SmCoGa5 (space group P4/mmm); DFT (r2SCAN); interband part of Im ε(ω) at a photon energy of 3 eV 22; interband part of Im ε(ω) at a photon energy of 5 eV 7.7